compound & symmetry & system & method & σ$_{BEEF}$-vdW(ΔE$_{ads}$(F)) [eV] \\
\hline
Hf3Zr6N & Cmc21 & (061) surface, slab: large & the study of adsorption in BEEF-vdW (on RPBE's structures) & 0.30 \\